First-principles data

Crystal, Space group, System, Method, Remark, Result, measured
HfSTe, P3m1, "As substituting for S, 1 in 9", optB88-vdW, -, average DOS within approximately ±0.4 eV of the Fermi level 0.136 states/eV per atom, -
CsGaRe2O6 (cesium gallium rhenium oxide), P4/mmm, "antimony-for-rhenium substitution, 1 of 6 replaced", DFT (PBEsol), -, average DOS within approximately ±0.4 eV of the Fermi level 0.389 states/eV per atom, -
MnS2 (manganese sulfide), Pa-3, -, DFT (PBE), -, average DOS within approximately ±0.4 eV of the Fermi level 0.530 states/eV per atom; spin polarisation near the Fermi level -94.57 %; maximum atom-resolved spin moment 1.076 Bohr magnetons, "MnS2 (pyrite, Pa-3): ordered moment = 5 μB (for Mn)"
SrAg4AsSb, R3m, "Te substituting for As, 1 in 4", MS2, -, average DOS within approximately ±0.4 eV of the Fermi level 0.179 states/eV per atom, -
Ti3NbAl2C2 (titanium niobium aluminum carbide), P3m1, "sulfur-for-carbon substitution (next to 3 Nb and 3 Ti), 1 of 8 replaced", DFT-LDA, -, average DOS within approximately ±0.4 eV of the Fermi level 0.406 states/eV per atom, -
YB6 (yttrium boride), Pm-3m, "neutral yttrium vacancy, 28-atom host supercell", WC, -, average DOS within approximately ±0.4 eV of the Fermi level 0.062 states/eV per atom, -
Ti2C (titanium carbide), I4_1/amd, "phosphorus-for-carbon substitution, 1 of 8 replaced", DFT (PBE), -, average DOS within approximately ±0.4 eV of the Fermi level 0.601 states/eV per atom, -
Ag6SbAsO8, P23, -, PBEsol+D3(BJ), -, average DOS within approximately ±0.4 eV of the Fermi level 0.373 states/eV per atom, -
HfTiS2Se2, Pm, "neutral Se-on-S antisite (next to 2 Hf and 1 Ti), 24-atom cell", PBE+D3(BJ), doubtful, average DOS within approximately ±0.4 eV of the Fermi level 0.208 states/eV per atom, -
ThWB4 (thorium tungsten boride), Cmmm, "iron-for-tungsten substitution, 1 of 4 replaced", DFT (PBEsol), -, average DOS within approximately ±0.4 eV of the Fermi level 0.355 states/eV per atom; spin polarisation near the Fermi level 4.53 %; net magnetic moment of the simulation cell (spin only) 2.495 Bohr magnetons; maximum atom-resolved spin moment 1.783 Bohr magnetons, -
TiMoS2Se2, P3m1, "neutral molybdenum vacancy, 24-atom host supercell", DFT-LDA, -, average DOS within approximately ±0.4 eV of the Fermi level 0.493 states/eV per atom, -
Si6GeCSn4, Pm, "Al substituting for Si (site 2 of 6), 16.7% Al", AM05, -, average DOS within approximately ±0.4 eV of the Fermi level 0.223 states/eV per atom, -